Calculated properties

## K2Cd(CO3)2 (R-3m)
r2SCAN results
ρ_calc: 3.53 g/cm3
energy relative to competing phases: 0 meV atom⁻¹
cohesion energy: 4.92 eV per atom

## Ga5As3Se3 (Cm)
r2SCAN results
average volume per atom: 24 Å^3/atom

## KNa2GdBr6 (R3)
r2SCAN+rVV10 results
formation energy from the elements: -2.0 eV per atom

## Tm2Co3Ga9 (Cmcm)
r2SCAN, from the optical spectrum results
intraband plasma energy ħω_p: 3.02 eV